Computed values

formula & space group & method & computed energy gap [eV] \\
\hline
Cu$_{4}$TiS$_{4}$ & I-42m, tetragonal & r²SCAN & 1.59 \\